A surface Ni atom (bonded to 4 Si, and to S of the adsorbate; 0.1 Å above the adsorbate-free surface's top heavy atom) beside intact adsorbed COS on pristine (010) facet of Pnma NiSi (smallest lattice constant b) (adsorption density 0.89 nm⁻²) was studied in r2SCAN ΔSCF on r2SCAN+rVV10 geometries (remark: its lab check passed, but had no case like this; the thin slab distorts; the surface is metastable, as it has a lower form; its calibration, in a metal, may not carry over), where its Ni 2p3/2 BE (vs. EF, one-point calibration to experiment) equals 852.95 eV.

Within RPBE ΔSCF on r2SCAN+rVV10 geometries, a surface Ni atom (bonded to 6 Al and 4 Ni, and to W of the adsorbate; 0.2 Å below the adsorbate-free surface's top heavy atom) beside reacted WCl6 (split into Cl4W (on Al and Ni) and 2 × Cl (on Al and Ni)) on clean NiAl(110) (adsorption density 1.08 nm⁻²) (remark: its lab check passed, but had no case like this; other products may be lower) is found to have a Ni 2p3/2 BE (vs. EF, one-point calibration to experiment) of 853.52 eV and a ΔBE(Ni 2p3/2) vs. the substrate peak of 0.64 eV.